Simulation summary

[r²SCAN with semicore states] low-density non-crystalline InGaZnO4 (mass density 4.75 g/cm³), 24 Zn atoms, melt-quench model no. 5, without defects (remark: such values missed their lab check; a learned potential made the glass): ⁶⁷Zn C_Q magnitude averaged over all sites = 24.9 MHz, average absolute ⁶⁷Zn NQCC (C_Q) across the 23 sites bonded to 4 O atoms = 23.8 MHz
[r²SCAN] amorphous In-Ga-Zn oxide (In:Ga:Zn = 5:1:3), 24 Zn atoms, defect-free, quenched sample 1 (remark: such values missed their lab check; a learned potential made the glass): ⁶⁷Zn C_Q magnitude averaged over all sites = 21.2 MHz, average absolute ⁶⁷Zn NQCC (C_Q) across the 17 sites bonded to 4 O atoms = 20.8 MHz, average absolute ⁶⁷Zn NQCC (C_Q) across the 5 sites bonded to 5 O atoms = 18.9 MHz